DFT results

Compound, Symmetry, Case, Functional, Remark, Result
Al4Te2SeS, "P3m1, #156", -0.8% biaxial strain parallel to (0001), PET-OMat-S+D3(BJ) (machine-learned potential), -, ΔE vs. the undeformed cell 1.030 meV/atom; average in-plane stress (tensile positive) -0.789 GPa
SnP2S6, -, "isolated sheet, biaxial strain ε∥ = +2%", SevenNet-l3i5 (machine-learned potential), -, ΔE vs. the undeformed cell 3.615 meV/atom; average in-plane stress (tensile positive) 0.755 N/m
silicon dioxide, "Cmce, #64", +0.5% strain applied along the [010] axis, DFT (PBEsol), -, "ΔE vs. the undeformed cell 0.049 meV/atom; uniaxial stress (+ tensile, − compressive) 0.243 GPa"
SrAg2Hg, Cmcm, "+3.6% uniaxial strain along [001], other dimensions held", CHGNet 0.3.0 (machine-learned potential), -, "ΔE vs. the undeformed cell 4.241 meV/atom; uniaxial stress (+ tensile, − compressive) 1.454 GPa"
NaSr2SiI, "P4mm, #99", -2% strain applied along the [001] axis, DFT (PBEsol), -, "ΔE vs. the undeformed cell 1.614 meV/atom; uniaxial stress (+ tensile, − compressive) -0.564 GPa"
Cs2NaBiI6, "Fm-3m, #225", "(111)-plane biaxial strain: +1.5%, cell clamped out of plane", DFT (PBE), -, ΔE vs. the undeformed cell 1.506 meV/atom; average in-plane stress (tensile positive) 0.339 GPa
WMo3S6Se2, Cm, +1.5% biaxial strain in the (100) plane, PET-OMAD-S+D3(BJ) (machine-learned potential), -, ΔE vs. the undeformed cell 6.436 meV/atom; average in-plane stress (tensile positive) 4.013 GPa
ZrAg5Sn2, Pmm2, +2% biaxial strain in the (100) plane, PET-OMAD-S (machine-learned potential), doubtful: it relaxed to a cell whose proportions differ from the given one's by over 8%, ΔE vs. the undeformed cell 6.119 meV/atom; average in-plane stress (tensile positive) 2.395 GPa
rutile tungsten(IV) oxide, -, "(110)-plane biaxial strain: -3%, cell clamped out of plane", DFT (PBEsol), doubtful, ΔE vs. the undeformed cell 56.09 meV/atom
MoReS2Te2, "Imm2, #44", +2.4% biaxial strain parallel to (001), r2SCAN meta-GGA, -, ΔE vs. the undeformed cell 5.645 meV/atom; average in-plane stress (tensile positive) 1.319 GPa
titania(B), -, -0.8% biaxial strain parallel to (001), PET-OMat-S (machine-learned potential), -, ΔE vs. the undeformed cell 1.665 meV/atom; average in-plane stress (tensile positive) -2.752 GPa
spinel CdCr2S4, Fd-3m, +2.25% biaxial strain in the (001) plane, PET-OMat-S (machine-learned potential), -, ΔE vs. the undeformed cell 5.124 meV/atom; average in-plane stress (tensile positive) 1.929 GPa